Calculated properties

Crystal; Functional; Remark; Thermodynamic threshold energy at 0 K [eV]
gas-phase dissociative electron attachment e⁻ + Te(iPr) → Te + iPr⁻; r2SCAN-D4//ωB97X-D3(BJ); "not checked against measurements; a structure keeps a stray imaginary mode"; 2.33
the gas-phase dissociative ionization e⁻ + CuFCl → CuCl⁺ + F + 2 e⁻; r2SCAN-D4//ωB97X-D3(BJ); "not checked against measurements; an electronic state is unsure"; 13.64
gas-phase dissociative electron attachment e⁻ + InMe(CF3) → In(CF3) + CH3⁻; B2GP-PLYP-D3(BJ)//ωB97X-D3(BJ); not checked against measurements; 0.89
gas-phase dissociative electron attachment e⁻ + InCl2(NEtMe) → InCl2 + NEtMe⁻; B2GP-PLYP-D3(BJ)//ωB97X-D3(BJ); not checked against measurements; 1.84